Simulation summary

cubic diamond (carbon), point defect Au_C, net charge -1, S = 1 spin state, roughly trigonal (C_3v)
functional: r²SCAN on HSE06 geometries
sum of Au atomic spin populations: 0.46 electrons
sum of C atomic spin populations: 1.54 electrons